Calculated properties

Q: What does DD-RSH-CAM give for Co replacing Hf in CdI2-type HfS2 (remark: this method missed its lab check)?
A: The upper limit of the stable charge-state range is 0.00 e and the minimum stable charge q_min is -2 e.

Task: estimate the r2SCAN+rVV10 result for the etch step (*O)SiF3 + HCl(g) + NH3(g) → *OH + NH3(g) + SiClF3(g) (HCl breaking the last Si-O back bond, with NH3 as the proton's relay; once the site has reacted with 2 HF) on α-cristobalite SiO2(101) surface with 4.9 single silanols/nm² (supercell cross-section 1.63 nm²) (remark: this method missed its lab check on barriers; a higher saddle may lie on the way; the saddle covers only a later part of the step).
Answer: relative TS energy (separated reactants = 0) -0.50 eV

Q: What does r2SCAN-D4/SMD//B3LYP-D4 give for the cleavage of the Si–Si bond in the Si cluster model Si(SiH3)(OH)2-SiH3 by aqueous OH⁻ (no additional explicit waters, 1 M etchant, associative pathway) (remark: this method missed its lab check; with so few waters the separated reactants lie too high, so the etchant seems too reactive)?
A: The ΔG of the reactant complex vs. separated reactants (25 °C) is -66.4 kJ mol⁻¹, the free energy of the Si–O bond-forming transition state TS1 relative to the isolated reactants at 25 °C is -9.3 kJ mol⁻¹, the Gibbs free energy of the first intermediate (adduct) relative to the separated reactants at 25 °C is -49.2 kJ mol⁻¹, the G(TS2) − G(separated reactants) for the Si–Si bond-breaking step at 25 °C is -47.2 kJ mol⁻¹, the second-intermediate free energy referenced to the free reactants (bond broken, entering group bonded to the centre, 25 °C) is -81.9 kJ mol⁻¹ and the G(TS3, H transfer) − G(isolated reactants) at 25 °C is -85.0 kJ mol⁻¹.

Q: What does DFT-HSE06 give for a defect pair of N replacing O and Sr replacing Zr in m-ZrO2 (ground-state structure at each charge state q) (remark: the supercell may bias an open shell's anisotropy; not checked against measurements)?
A: The lowest eigenvalue of the elastic dipole tensor in charge state +2, with the Fermi level at the VBM (positive for lattice expansion) is 14.7 eV, the middle eigenvalue of the elastic dipole tensor, charge state +2, EF at the valence band maximum (positive for lattice expansion) is 17.8 eV and the maximum principal elastic dipole, charge +2, EF − E_VBM = 0 (positive for expansion) is 27.2 eV.

Q: What does LAK on r2SCAN geometries give for an O atom (of a hydroxyl; neighbours Ga at 2.03 Å (which has 5 O), Ga at 2.05 Å (6 O), Ga at 2.28 Å (6 O); H at 0.978 Å; 0.98 Å from the defect) at interstitial H (charge +1; as a hydroxyl; nearest metals Ga at 2.4 Å, Ga at 2.5 Å, In at 2.7 Å, Ga at 2.9 Å and Ga at 3.0 Å) in amorphous In-Ga-Zn oxide (In:Ga:Zn = 2:3:1) (remark: such values missed their lab check; a learned potential made the glass; the sign means little, as η is near 1)?
A: The C_Q (e²qQ/h) of ¹⁷O is -6.31 MHz and the quadrupolar asymmetry is 0.81.

Task: estimate the DD-PBE0 on HSE06 geometries result for a defect pair of Li replacing Zn and F in an interstitial position in InGaZnO4 (P2/m, monoclinic) (Ga and Zn ordered in rows, charge +1, spin 3/2, about C1 symmetry, nucleus: In with 6 O at 2.15 to 2.25 Å, 5.08 Å from the atom with the most spin).
Answer: e²Qq/h of ¹¹⁵In 198 MHz and Voronoi spin population of the atom -0.001 electrons

Task: estimate the RPBE//rev-vdW-DF2 result for splitting of chemisorbed CH3N into adsorbed CH2N and a hydrogen adatom on Al-terminated NiAl(100).
Answer: reaction barrier measured from the adsorbed reactant 0.45 eV

Q: What does rev-vdW-DF2 give for an ordered monolayer of the carboxylic acid C5H10O2 (R-COOH → RCOO* + H*, R = butyl, H* on a surface anion) on uncoated beta-Ga2O3(010) (2.91 molecules per square nanometre, with 2 in the computational cell) (remark: not checked against measurements; the uncoated surface has a lower, rebuilt form)?
A: The ΔE_rxn per molecule (vs uncoated surface + gas, negative if favourable) is -2.85 eV and the areal reaction energy ΔE/A (uncoated surface and gas as reference, ΔE < 0 favorable) is -8.3 eV/nm².

Q: What does r2SCAN on HSE06 geometries give for a defect pair of Mn replacing Ga and S replacing N in GaN (spin-5/2 center with charge 0, near-Cs symmetry)?
A: The total spin population on the Ga atoms is 0.14 electrons, the total spin population on the Mn atoms is 4.41 electrons, the total spin population on the N atoms is 0.36 electrons and the total spin population on the S atoms is 0.09 electrons.

Q: What does r2SCAN with semicore states give for an O atom (bonded to 2 In and 2 Zn at 1.95 to 2.24 Å) in amorphous In-Zn oxide (In:Zn = 2:1) (defect-free, quenched sample 8) (remark: such values missed their lab check; a learned potential made the glass)?
A: The C_Q (e²qQ/h) of ¹⁷O is 1.79 MHz.

Q: What does r2SCAN+rVV10 give for a substrate-free Hf0.5Zr0.5O2 film 6 cation layers thick, cut parallel to the (101) plane of the tetragonal P42/nmc crystal (indexed on a 3.6 × 3.6 × 5.2 Å cell, Hf and Zr in alternate planes, bare, 2 Sc for Hf and 1 O vacancy per 45 Å² cell, dopants in the outermost cation layer) (remark: not checked against measurements; the doped film is only metastable)?
A: The dopant-induced mean bond-vector change of cation layer 1 (layers counted from the face near the dopants) is 0.47 angstrom, the dopant-induced mean bond-vector change of cation layer 2 (layers counted from the face near the dopants) is 0.22 angstrom, the dopant-induced mean bond-vector change of cation layer 3 (layers counted from the face near the dopants) is 0.06 angstrom, the dopant-induced mean bond-vector change of cation layer 4 (layers counted from the face near the dopants) is 0.02 angstrom, the dopant-induced mean bond-vector change of cation layer 5 (layers counted from the face near the dopants) is 0.01 angstrom and the dopant-induced mean bond-vector change of cation layer 6 (layers counted from the face near the dopants) is 0.01 angstrom.

Task: estimate the rev-vdW-DF2 result for the reaction 1/2 [Cu(Me-amd)]2(g) + 3/2 N2O(g) → Cu(s) + CH3NC(CH3)NCO(g) + H2(g) + 3/2 N2(g) + 1/2 H2O(g) (Me-amd: N,N'-dimethylacetamidinate) (remark: this method missed its lab check, putting depositions too far uphill).
Answer: reaction energy from total electronic energies -2.73 eV, reaction free energy at 200 °C with each gas at 1 bar -4.51 eV, reaction free energy at 300 °C with each gas at 1 bar -4.82 eV and reaction free energy at 400 °C with each gas at 1 bar -5.13 eV

Q: What does DFT-r2SCAN give for the Ia-3 phase of In2O3 with selenium incorporated at 2.08% of its oxygen sites (9.5×10²⁰ dopants per cm³) (periodic dopants in charge state q = 0, undoped lattice parameters from r2SCAN, w/o SOC) (remark: not checked against measurements)?
A: The computed Eg (undoped host) is 1.647 eV.

Task: estimate the RPBE result for titanium substituted on an Si site at the coincidence interface of tetragonal MoSi2(110) with Si-terminated 3C-polytype SiC(111) (1 solute per 0.71 nm², 4:9 surface unit cell match, twist angle 0.1°, SiC strain -2% and -2.3%) (remark: the same calculation in r2SCAN missed its lab check; an idealized interface, with no sites tried inside the SiC; includes a transfer of charge that parted faces wouldn't have).
Answer: change in ideal work of separation per segregant atom, Rice-Wang thermodynamic model, segregant on the SiC fracture surface (negative if embrittling) 1.82 eV

Task: estimate the r2SCAN+rVV10 result for SiH2I2 adsorbed on the clean In0.5Ga0.5As(110) surface (coverage 0.69 per nm², reacted: split into SiH2I (on As) and I (on In), 1 I-Si bond opened) (remark: this method missed its lab check; the alloy is an ordered stand-in; other products may be lower).
Answer: energy change on reactive adsorption of the gas-phase molecule (negative if exothermic) -1.80 eV

Task: estimate the optB88-vdW//rev-vdW-DF2 result for the reaction Al(N(CH3)2)(Cp)* → Al(N(CH3)2)* + (Cp)* on Al-terminated D023-ZrAl3(110) (remark: this method puts whole depositions too far uphill).
Answer: reaction energy with each species adsorbed separately 0.43 eV

Task: estimate the r2SCAN with semicore states result for a Ga atom (bonded to 4 O at 1.82 to 1.88 Å) (the lower in coupling of 2 such) in amorphous In-Ga-O with In:Ga = 1:5 (pristine, quenched model 5) (remark: such values missed their lab check; a learned potential made the glass).
Answer: ⁷¹Ga quadrupolar coupling constant C_Q 15.9 MHz

Task: estimate the LAK on r2SCAN geometries result for an O atom (bonded to 1 In and 2 Ga; 2.57 Å from the defect) at interstitial H (charge -1; as a hydroxyl; nearest metals Ga at 2.5 Å, In at 2.6 Å, In at 2.7 Å, Zn at 2.8 Å and In at 2.8 Å) in amorphous 3:1:1 indium-gallium-zinc oxide (remark: such values missed their lab check; a learned potential made the glass; it may ionize in a larger cell; metals trap two of the electrons, and in HSE06 such forms are almost never as stable as charge +1).
Answer: C_Q (e²qQ/h) of ¹⁷O 4.32 MHz

Q: What does HSE06 ΔSCF on r2SCAN+rVV10 geometries give for a C atom (bonded to O and 2 C, and to O of the surface) of intact adsorbed acetylacetone (enol) on hydroxylated wurtzite ZnO(0001) (5.6 bridging OH/nm²) (θ = 0.92 nm⁻²) (remark: the slab has an unscreened polarization field; the slab's own field lowers the top's lines by roughly 0.2 eV against the substrate's; at best metastable, as a reacted form is lower; a bond of the surface opens)?
A: The BE(C 1s) relative to E_vac of the surface prior to adsorption (single-line experimental calibration) is 291.14 eV.

Task: estimate the DFT-r2SCAN result for an O atom (bonded to 2 Ga and 1 Zn; 3.14 Å from the defect) at an O vacancy with one H 2.0 Å away (charge -1; as H on metal; the missing O was bonded to 2 Ga and 2 Zn; the metals nearest to the vacant site are Ga at 1.5 Å, Zn at 1.6 Å, Ga at 2.0 Å, Zn at 2.7 Å and Zn at 2.8 Å) in amorphous Ga-Zn oxide (Ga:Zn = 2:1) (remark: not checked against measurements; a learned potential made the glass; metals trap two of the electrons; without the cell's charged background, about 0.2 eV higher per unit of positive charge; with the core hole its sign may differ).
Answer: initial-state contribution to the O 1s binding energy shift from the average over O atoms in the defect-free film -0.10 eV and defect-induced initial-state shift in the O 1s binding energy of the same atom -0.30 eV

Task: estimate the HISS result for an O vacancy near the interface of amorphous SiO2 on monolayer MoS2 (4.1 Å into the amorphous SiO2 from interface 1, at a site bonded to 2 Si) (remark: one site in one model; one charge is only metastable; includes a wider rearrangement of the stack; the same calculation in HSE06 missed its lab check).
Answer: CTL (+2/0) referenced to the VBM of single-layer MoS2 -0.36 eV

Q: What does PBEsol on HSE06 geometries give for Os on Hf's site in monoclinic HfO2 (P21/c) (charge +3, spin 1/2, about C1 symmetry, nucleus: O with 1 Os at 1.83 Å and 2 Hf at 2.27 to 2.28 Å, 1.83 Å from the atom with the most spin)?
A: The ¹⁷O hyperfine coupling (Axx + Ayy + Azz)/3 is -0.04 MHz, the anisotropic part b of the ¹⁷O hyperfine interaction (A∥ = a_iso + 2b) is -11.0 MHz, the e²qQ/h for ¹⁷O is 5.42 MHz and the Voronoi spin population of the atom is 0.055 electrons.

Task: estimate the PBEsol on rescaled r2SCAN geometries result for the Si-H pair (Si on Ru's site and interstitial H) in Ru (P63/mmc, hexagonal) (separated by 3.30 Å, 3 host atoms adjacent to both, 6 Ru around H, 96-site supercell) (remark: not checked against measurements).
Answer: pair binding energy (positive when binding is favorable) 0.039 eV

Q: What does DFT-HSE06 give for Au replacing Al in AlN (charge -1, spin 1/2, about C3v symmetry, nucleus: Al with 4 N at 1.84 to 1.91 Å, 3.09 Å from the atom with the most spin, mean of 3 alike) (remark: the isotropic part lacks core polarization)?
A: The smallest-magnitude principal value of the ²⁷Al hyperfine tensor is 1.28 MHz, the intermediate-magnitude principal value of the ²⁷Al hyperfine tensor is 1.86 MHz and the largest-magnitude principal component of A(²⁷Al) is 3.93 MHz.

Q: What does harmonic transition-state theory on r2SCAN+rVV10//rev-vdW-DF2 give for the reaction Ir(Me-amd)(CO)2* → Ir(CH3NC(CH3)NCH2)(CO)2* + H* on Ir(111) precovered with 1.9 Me-amd per nm² (1.61 nm² cell, Me-amd: N,N'-dimethylacetamidinate) (remark: the same calculation in rev-vdW-DF2 missed its lab check on clean surfaces' barriers; may be too fast, as any rise to the separated fragments isn't counted)?
A: The decadic logarithm of the forward rate coefficient in s⁻¹ at 200 °C is 7.6, the decadic logarithm of the forward rate coefficient in s⁻¹ at 300 °C is 8.5, the decadic logarithm of the forward rate coefficient in s⁻¹ at 400 °C is 9.1 and the log10 of the probability of reaction per impinging gas molecule at 300 °C, provided the layer does not block it is 0.0.

Task: estimate the r2SCAN with HSE06 band edges result for Li on Al's site in Al8SbAs7 (F-43m) (an ordered alloy, on the 16e site with 4 As neighbours at a mean 2.48 Å) (remark: a further charge may be stable).
Answer: upper limit of the stable charge-state range -1 e and minimum stable charge q_min -2 e

Task: estimate the binary-encounter-Bethe (BEB) theory on G0W0 levels//ωB97X-D3(BJ) result for gaseous TiCl(NH2)2 (name: diamidochlorotitanium) (remark: not checked against measurements).
Answer: total electron-impact ionization cross section at the peak 13.3 Å² and electron ionization (EI) cross-section peak energy 74 eV

Q: What does DFT-r2SCAN give for missing O atom with 2 H atoms added, near the boundary of amorphous HfO2 on amorphous Al2O3 (within non-crystalline Al2O3, 0.1 Å from interface no. 1) (remark: one site in one model; includes a wider rearrangement of the stack; not checked against measurements)?
A: The energy required to remove 2 H as free atoms, with the charge staying at +1 is 4.54 eV, the energy required to remove 2 H as free atoms, with the charge staying at 0 is 6.19 eV and the binding energy of 2 H relative to free atoms (positive = bound), with the Fermi level at the conduction band minimum of amorphous HfO2 is 6.19 eV.

Task: estimate the HISS result for C on Si's site with added H near the interface of nitrided SiO2 on the polar faces of 4H-SiC (5.8 Å into the 4H-SiC from interface 1 (4H-SiC Si face (0001), SiO2 nitrided)) (remark: one site in one model; the same calculation in HSE06 missed its lab check).
Answer: trap energy ET − EV for the +1/0 transition, with EV of 4H-SiC 1.67 eV and trap energy ET − EV for the 0/-1 transition, with EV of 4H-SiC 3.15 eV

Task: estimate the DD-PBE0 on HSE06 geometries result for a defect pair of a substitutional O impurity and a substitutional Sn impurity in C (Fd-3m, cubic) (charge +1, spin 1/2, about Cs symmetry, nucleus: Sn with 1 O at 1.88 Å and 5 C at 1.88 to 2.58 Å, part of the defect, 2.61 Å from the atom with the most spin).
Answer: Voronoi spin population of the atom 0.015 electrons

Task: estimate the DD-r2SCAN result for Al on Si's site next to Sc on Si's site in 4H-SiC (P63mc) (in its lowest form at each charge) (remark: the pair may not be bound; its two charges lie on unlike sites or axes; not checked against measurements).
Answer: E(−/2−) - E_VBM 1.34 eV, pressure coefficient of ε(-1/-2) − EV 7 meV/GPa and linear pressure coefficient of E_CBM − ε(-1/-2) -4 meV/GPa

Task: estimate the ωB97M-V//ωB97X-D3(BJ) (ωB97X-V for some structures) result for the gas-phase protonolysis of Ni(acac)2 with HCOOH, forming Ni(HCOO)(acac) and enol Hacac (Hacac: acetylacetone (enol), acac: acetylacetonate) (remark: this method missed its lab check on activation energies; the saddle lies below the separated products; a ground state's spin is unsure).
Answer: enthalpy of activation at 298 K (triplet pathway, from separated reactants) -7.3 kJ mol⁻¹